Li$_2$MgF$_4$ in Fd-3m, no. 227 by r2SCAN meta-GGA → ΔH$_f$ -3.38 eV per atom